DFT results

Compound  Case  Theory  Remark  Reaction barrier referenced to the separately adsorbed reactants [eV]
the reaction Rh(chd)* + O* → Rh(cyclo[CH2CHCHCHCHCH])* + OH* on Rh(100)  chd: 1,3-cyclohexadiene  r2SCAN+rVV10//rev-vdW-DF2  the same calculation in rev-vdW-DF2 missed its lab check; a lower path, on which other bonds change too, may exist  1.08
the reaction ZrBr4* + AlH2* → AlH2Br* + ZrBr3* on Al-terminated D023-ZrAl3(110)  -  RPBE//rev-vdW-DF2  -  0.42
reaction BH3* + Cl* → BH2* + HCl* on Ir(111) precovered with 7.8 Cl per nm²  1.03 nm² of surface per periodic cell  r2SCAN+rVV10//rev-vdW-DF2  the same calculation in rev-vdW-DF2 missed its lab check on clean surfaces' barriers; the layer rearranges into a higher form than its reference, and a lower one may exist; the search may have missed a lower arrangement of the layer; further bonds break past the saddle  1.02
reaction Ru(cymene)(chd)* + O* → Ru(cyclo[CH2CHCHCHCHCH])(cymene)* + OH* on Ru(0001) precovered with 5.0 O per nm²  1.59 nm² cell, chd: 1,3-cyclohexadiene, cymene: p-cymene  r2SCAN+rVV10//rev-vdW-DF2  the same calculation in rev-vdW-DF2 missed its lab check on clean surfaces' barriers  1.35
the reaction MoCp(CO)2(NO)* + O* → MoCp(CO)(NO)* + CO2* on Mo(110) precovered with 4.6 O per nm²  1.75 nm² cell  RPBE//rev-vdW-DF2  the barrier may be too high, as the path starts above the reactants' lowest state  3.09
elementary step Al(CH3)2(ads) + CuI(ads) → Al(CH3)2I(ads) + Cu(ads) on η2-CuAl(001) (Al/Cu termination, axes b < c < a)  -  optB88-vdW//rev-vdW-DF2  the same calculation in rev-vdW-DF2 missed its lab check  0.69
Mo(NH2)Cl5(a) + H(a) → Mo(NH2)Cl4(a) + HCl(a) step on a β-Mo2N(001) slab with both Mo and N in the terminating layer  -  rev-vdW-DF2  this method missed its lab check; a much lower path may exist; only an estimate, as no saddle converged  1.35
NH3* + F* → NH2* + HF* step on the (100) surface of HfN with mixed Hf/N termination  -  r2SCAN+rVV10//rev-vdW-DF2  the same calculation in rev-vdW-DF2 missed its lab check; freeing the products takes more than this barrier; the path's real top is probably higher; only an estimate, as no saddle converged; a reactant or product has no intact minimum  1.74
the reaction H2* + F* → HF* + H* on Si-terminated ZrSi2(021) (axes c < a < b)  -  r2SCAN+rVV10//rev-vdW-DF2  the same calculation in rev-vdW-DF2 missed its lab check  1.21
reaction Ti(N(CH3)2)4* + H* → Ti(N(CH3)2)3* + HN(CH3)2* on Si/Ti-terminated Ti5Si3(0001)  -  r2SCAN+rVV10//rev-vdW-DF2  the same calculation in rev-vdW-DF2 missed its lab check; run without spin, with rev-vdW-DF2's change with spin added; the program warned about an electronic state; an H atom lies under the surface at this top, so a lower path may exist; a much lower path may exist; only an estimate, as no saddle converged  2.09
the reaction NiCl2* + Si(CH3)3* → NiCl* + SiCl(CH3)3* on Ni(111)  -  rev-vdW-DF2  this method missed its lab check; only an estimate, as no saddle converged  1.59
reaction Ti(CH3CH(CH3)O)4* + H* → Ti(CH3CH(CH3)O)3* + CH3CH(CH3)OH* on Si-terminated C54-TiSi2(111) precovered with 13.2 H per nm²  1.82 nm² of surface per periodic cell  r2SCAN+rVV10//rev-vdW-DF2  the same calculation in rev-vdW-DF2 missed its lab check on clean surfaces' barriers; the surface itself rearranges; the layer rearranges into a lower form than its reference; the layer has a lower arrangement that the search missed; the layer rearranges into a higher form than its reference, and a lower one may exist; the search may have missed a lower arrangement of the layer; may include a further rebuilding of the surface; the barrier may be too low, as DFT didn't follow the whole path  1.82
reaction Hf(CH3)2Cp2* + H* → Hf(CH3)2(Cp)* + CpH* on Si-terminated HfSi(210) (axes b < c < a)  -  RPBE//rev-vdW-DF2  only an estimate, as no saddle converged  1.70
elementary step NH* + O* → OH* + N* on RuAl(110) with mixed Al/Ru termination  -  r2SCAN+rVV10//rev-vdW-DF2  the same calculation in rev-vdW-DF2 missed its lab check; the slab's lower magnetic state isn't used  1.60
the reaction Pt(MeCp)* + O* → Pt(cyclo[C(CH2)CHCHCHCH])* + OH* on Pt(111)  -  optB88-vdW//rev-vdW-DF2  the same calculation in rev-vdW-DF2 missed its lab check; the barrier may be too low, as DFT didn't follow the whole path  1.06
MoO2Br2 + SiH3 → MoO2Br + SiH3Br reaction with all species adsorbed on Si-terminated Mo5Si3(110)  -  rev-vdW-DF2  this method missed its lab check; a much lower path may exist; further bonds break past the saddle  2.17